Calculated properties

Ti4Fe intermetallic (I4/m, #87) by AM05 => density of electronic states g(E) within roughly 0.2 eV on either side of the Fermi level 1.355 states/eV per atom
KLiAl2Si2 (potassium lithium aluminum silicide) (P4mm, #99) by GGA-PBEsol => density of electronic states g(E) within roughly 0.2 eV on either side of the Fermi level 0.152 states/eV per atom
MgLaAuGe2 (magnesium lanthanum gold germanide) (I-4m2, #119) by GGA-PBEsol => density of electronic states g(E) within roughly 0.2 eV on either side of the Fermi level 0.536 states/eV per atom, VRH shear modulus G 29.61 GPa, Hill-averaged Young's modulus 79.41 GPa, elastic stiffness coefficient c11 142.0 GPa, elastic stiffness coefficient c12 47.01 GPa, elastic stiffness coefficient c13 64.43 GPa
Mg2RuPtCu4 intermetallic (I4/mmm, #139) by HSE06 hybrid DFT => density of electronic states g(E) within roughly 0.2 eV on either side of the Fermi level 0.199 states/eV per atom, electron spin polarization in an energy window around E_F -12.35 %, largest on-site spin moment 1.342 Bohr magnetons
ReRh2 (Cmcm), -1% biaxial strain in the (010) plane by WC => density of electronic states g(E) within roughly 0.2 eV on either side of the Fermi level 0.625 states/eV per atom
Ru7Ir intermetallic (P-6m2, #187) by BLYP => density of electronic states g(E) within roughly 0.2 eV on either side of the Fermi level 0.789 states/eV per atom
LaPtAs (lanthanum platinum arsenide) (I41md, #109) by HSE06 hybrid DFT => density of electronic states g(E) within roughly 0.2 eV on either side of the Fermi level 0.328 states/eV per atom
AgNiP (silver nickel phosphide) (F-43m, #216), on the lattice of CuNiP by r2SCAN meta-GGA => density of electronic states g(E) within roughly 0.2 eV on either side of the Fermi level 0.493 states/eV per atom, mean magnitude of the group velocity on the Fermi surface 7.512 10⁵ m/s, largest on-site spin moment 0.000 Bohr magnetons, ħω_p (directional average) 7.803 eV, mean ρ_0 × λ over crystal directions 6.267 10⁻¹⁶ Ω m²
Ba3CaAu intermetallic (Pm-3m, #221) by rSCAN => density of electronic states g(E) within roughly 0.2 eV on either side of the Fermi level 0.968 states/eV per atom
CaMgAu2Sn intermetallic (I-4m2, #119) by TPSS => density of electronic states g(E) within roughly 0.2 eV on either side of the Fermi level 0.528 states/eV per atom
V2CP MAX phase by LAK => density of electronic states g(E) within roughly 0.2 eV on either side of the Fermi level 0.403 states/eV per atom
Nb5Cu intermetallic (Cmmm, #65), on the lattice of V5Cu by rev-vdW-DF2 => density of electronic states g(E) within roughly 0.2 eV on either side of the Fermi level 0.772 states/eV per atom
RhPt2Ga2 intermetallic (P-3m1, #164) by r2SCAN+SOC => density of electronic states g(E) within roughly 0.2 eV on either side of the Fermi level 0.211 states/eV per atom
TiReSSe3 (P3m1, #156) by DFT-LDA => density of electronic states g(E) within roughly 0.2 eV on either side of the Fermi level 0.837 states/eV per atom, electron spin polarization in an energy window around E_F 25.66 %, largest on-site spin moment 0.477 Bohr magnetons
NbAuAl intermetallic (P63/mmc, #194) by HSE06 hybrid DFT => density of electronic states g(E) within roughly 0.2 eV on either side of the Fermi level 0.434 states/eV per atom
Pd5Sn intermetallic (C2, #5) by GGA-PBEsol (remark: doubtful: it relaxed to a cell whose proportions differ from the given one's by over 8%) => density of electronic states g(E) within roughly 0.2 eV on either side of the Fermi level 0.637 states/eV per atom, VRH shear modulus G 51.53 GPa, Hill-averaged Young's modulus 141.7 GPa, polycrystalline Poisson's ratio ν (Hill average) 0.374, longitudinal wave velocity of the polycrystalline aggregate 4.669 km s⁻¹, transverse wave speed c_T in a polycrystalline solid 2.091 km s⁻¹
Lu4Ir2AgAuC2 (I4/mmm, #139), +3.38% shear strain between [100] and [001] by HSE06 hybrid DFT => density of electronic states g(E) within roughly 0.2 eV on either side of the Fermi level 0.209 states/eV per atom, strain energy 3.218 meV atom⁻¹, shearing stress (τ) 1.672 GPa
YScCuAg intermetallic (F-43m, #216), on the lattice of YScAuAg by GGA-PBEsol => density of electronic states g(E) within roughly 0.2 eV on either side of the Fermi level 0.691 states/eV per atom, mean magnitude of the group velocity on the Fermi surface 4.436 10⁵ m/s, ħω_p (directional average) 4.509 eV, mean ρ_0 × λ over crystal directions 12.34 10⁻¹⁶ Ω m²
Ga5PBi2Sb2 (R3m, #160) by HSE12s => density of electronic states g(E) within roughly 0.2 eV on either side of the Fermi level 0.034 states/eV per atom
NbVW (P-3m1), +5.4% shear strain between [0001] and [1-100] by r2SCAN meta-GGA => density of electronic states g(E) within roughly 0.2 eV on either side of the Fermi level 1.057 states/eV per atom, strain energy 7.567 meV atom⁻¹, shearing stress (τ) 3.275 GPa
PdNi2Al intermetallic (P4/mmm, #123), at 2.5 GPa by GGA-PBEsol => density of electronic states g(E) within roughly 0.2 eV on either side of the Fermi level 0.883 states/eV per atom, mean magnitude of the group velocity on the Fermi surface 2.625 10⁵ m/s, electron spin polarization in an energy window around E_F -36.93 %, largest on-site spin moment 0.300 Bohr magnetons
D022 NbNi3, +1% uniaxial strain along [001] by HSE06 hybrid DFT => density of electronic states g(E) within roughly 0.2 eV on either side of the Fermi level 0.273 states/eV per atom, mean magnitude of the group velocity on the Fermi surface 6.006 10⁵ m/s, strain energy 0.811 meV atom⁻¹, longitudinal stress in uniaxial tension (+) or compression (−) 2.241 GPa
Ga2Al3N3P2 (R3m, #160), at 5 GPa by r2SCAN+SOC => density of electronic states g(E) within roughly 0.2 eV on either side of the Fermi level 0.063 states/eV per atom
SrMg2Zn2Ga2 intermetallic (R-3m, #166) by HSE06 hybrid DFT => density of electronic states g(E) within roughly 0.2 eV on either side of the Fermi level 0.215 states/eV per atom